Y2PdPt3Ga4 (P-4m2)
functional: r2SCAN
bulk modulus: 135 GPa

La3Ru2 (R-3c)
functional: r2SCAN
bulk modulus: 42 GPa

Sm2PdGa12 (P4/nbm)
functional: r2SCAN
bulk modulus: 82 GPa

Zr2InN (P63/mmc)
functional: r2SCAN
bulk modulus: 143 GPa

SrMn3P2 (C2/m)
functional: r2SCAN
bulk modulus: 46 GPa

Fe2Rh3Pt3 (Pmmm)
functional: r2SCAN
bulk modulus: 249 GPa

BiSb3Te6 (R3m)
functional: r2SCAN+rVV10
bulk modulus: 31 GPa
experimental value: Bi0.5Sb1.5Te3 (alloy, R-3m): bulk modulus 43.7 GPa (initial sample before powdering, 4 mass% excess Te, ultrasonic)

LaMnF7 (P2_1/c)
functional: r2SCAN+U
bulk modulus: 43 GPa

Rb3CuCl5 (Ibam)
functional: r2SCAN+rVV10
bulk modulus: 17 GPa

ScGa2 (Cmmm)
functional: r2SCAN
bulk modulus: 82 GPa

Y3Pt4 (R-3)
functional: r2SCAN
bulk modulus: 122 GPa

Sr3Ge2Si2 (Immm)
functional: r2SCAN
bulk modulus: 47 GPa

C11H12ClO4P (P-1)
functional: r2SCAN+rVV10
bulk modulus: 13 GPa

HoAl3 (R-3m)
functional: r2SCAN
bulk modulus: 83 GPa

TiRuIrAl (F-43m)
functional: r2SCAN
bulk modulus: 246 GPa

CH3KO4S (P2_1/c)
functional: r2SCAN+rVV10
bulk modulus: 22 GPa